Calculated properties

NiI₂F₂ [Cmmm, no. 65] / r2SCAN+U+rVV10 / avg. Bader vol. (Ni) 10.4 Å³ / avg. Bader vol. (I) 30.6 Å³ / avg. Bader vol. (F) 13.2 Å³